We ran PBEsol on YInSc2N4 (C2/m, no. 12) and found that its electron band mass is 0.43 m_e.